Computed values

compound & space group & functional & result \\
\hline
Ti$_4$AgC$_2$Sb & P$\bar{6}$m2 & PET-OMat-S (machine-learned potential) & V/N 14.7 Å³/atom \\
CsKGeCl$_6$ & F$\bar{4}$3m & vdW-DF & formation energy -1.82 eV atom⁻¹ \\
Hf2N2O & C2/m & HSE06 & theoretical bandgap 2.96 eV \\
yttrium scandium nitride (YScN$_2$) & Pmmn & PET-OMat-S+D3(BJ) (machine-learned potential) & B$_0$ 177 GPa \\